DFT results

Within DFT-r2SCAN, HgP2 (P43212) is found to have a density of 6.31 g/cm³ and a cohesive energy of the solid of 2.42 eV/atom.

Within DFT-r2SCAN, TlIn2GaSe4 (I222) is found to have a density of 6.18 g/cm³, an energy above the convex hull of competing phases of 62 meV per atom and a cohesive energy of the solid of 3.10 eV/atom.